Compound	Case	Method	Remark	E_t − E_V (0/-2, m-HfO2) [eV]
interstitial O near the interface of monoclinic HfO2(001) on amorphous SiO2	0.3 Å into the monoclinic HfO2 from interface 2, bonded to 2 Si at charge +2, bonded to 2 Si at charge -2	r2SCAN	one site in one model; the defect moves or rebonds away from this site; the same calculation in HSE06 missed its lab check	1.65